At the r²SCAN level, NdMo2SbO9 (C2/c) shows an effective mass of holes in a direction inclined at 11° to [10−1] of 5.8 m0, an effective mass of holes in a direction inclined at 2° to [101] of 19 m0 and a hole effective mass along b of 41 m0.

At the r²SCAN+rVV10 level, YVS4 (P-1) shows an effective mass of holes in a direction inclined at 11° to [10−1] of 1.5 m0, an effective mass of holes in a direction inclined at 18° to [101] of 2.4 m0 and an effective mass of holes at 16° to the ac-plane normal of 3.5 m0.

At the r²SCAN level, Ca2NbO3N (Cmc21) shows a c-axis hole effective mass of 3.2 m0, a hole effective mass along b of 5.8 m0 and a mh* (∥ a) of 17 m0.

At the r²SCAN+U level, Na3Ni2GaO6 (C2/m) shows a m* of holes at 2° from the a-axis of 1.6 m0, a mh* (2° from c*) of 15 m0 and a hole effective mass along b of 21 m0.

According to r²SCAN+rVV10, C11H9Cl2N3O5 (P-1) has an effective mass of holes in a direction inclined at 15° to [101] of 32 m0.

At the r²SCAN level, BaLaCuS3 (Pnma) shows a hole effective mass along b of 1.6 m0, a mh* (∥ a) of 2.1 m0 and a c-axis hole effective mass of 10 m0.

According to r²SCAN, RbCu2H3 (Cmcm) has a c-axis hole effective mass of 0.57 m0, a mh* (∥ a) of 7.2 m0 and a hole effective mass along b of 15 m0.

According to r²SCAN, KCuZrSe3 (Cmcm) has a mh* (∥ a) of 0.21 m0, a c-axis hole effective mass of 0.67 m0 and a hole effective mass along b of 9.7 m0.

According to r²SCAN+U, Ba3FeTa2O9 (C2/m) has a m* of holes at 2° from the a-axis of 3.8 m0 and a hole effective mass along b of 12 m0.

According to r²SCAN+rVV10, SmPoCl (P4/nmm) has a mh* (ab plane) of 0.26 m0 and a c-axis hole effective mass of 2.1 m0.

At the r²SCAN level, K8Pd3H8 (C2/m) shows a hole effective mass at 13 degrees from the direction perpendicular to the bc plane of 2.4 m0, an effective mass of holes at 13° to the c-axis of 6.2 m0 and a hole effective mass along b of 10 m0.

According to r²SCAN, BaSr3Ti4O12 (I4mm) has a mh* (ab plane) of 1.1 m0 and a c-axis hole effective mass of 17 m0.

According to r²SCAN+rVV10, Rb2PuO2Br4 (C2/m) has a hole effective mass along b of 0.96 m0, an effective mass of holes in a direction inclined at 20° to [10−1] of 2.6 m0 and an effective mass of holes in a direction inclined at 18° to [101] of 8.5 m0.

At the r²SCAN level, MgZn2P2 (P-3m1) shows a mh* (ab plane) of 0.77 m0 and a c-axis hole effective mass of 0.89 m0.

At the r²SCAN level, AgGeTaO5 (C2/c) shows an effective mass of holes in a direction inclined at 15° to [101] of 4.3 m0, an effective mass of holes in a direction inclined at 10° to [10−1] of 11 m0 and a hole effective mass along b of 11 m0.

At the r²SCAN level, Ba3SrPu2O9 (C2/m) shows a hole effective mass along b of 2.1 m0, a hole effective mass perpendicular to the ab plane of 3.3 m0 and a mh* (∥ a) of 26 m0.

According to r²SCAN+rVV10, PdSnTe3 (C2/m) has an effective mass of holes in a direction inclined at 9° to [101] of 0.48 m0, an effective mass of holes in a direction inclined at 19° to [10−1] of 1.2 m0 and a hole effective mass along b of 1.4 m0.

At the r²SCAN+rVV10 level, SrCdBiI (R-3m) shows a mh* (ab plane) of 0.43 m0 and a c-axis hole effective mass of 39 m0.

According to r²SCAN+U+rVV10, Rb2KVCl6 (C2/m) has a hole effective mass along b of 6.0 m0, a mh* (9° from c*) of 9.3 m0 and a m* of holes at 9° from the a-axis of 26 m0.

According to r²SCAN+U, RbCaTiF6 (Imma) has a mh* (∥ a) of 37 m0.

According to r²SCAN+U+rVV10, Tl4Mn3Cl10 (I4/mmm) has a mh* (ab plane) of 8.2 m0 and a c-axis hole effective mass of 3.6 m0.

According to r²SCAN+U, GaAlV2O6 (R3) has a mh* (ab plane) of 6.7 m0 and a c-axis hole effective mass of 7.6 m0.

According to r²SCAN, NaBaPO4 (P3m1) has a mh* (ab plane) of 2.0 m0.

At the r²SCAN+rVV10 level, ethylene glycol (C2H6O2) shows a mh* (∥ a) of 4.6 m0, a hole effective mass along b of 14 m0 and a c-axis hole effective mass of 16 m0.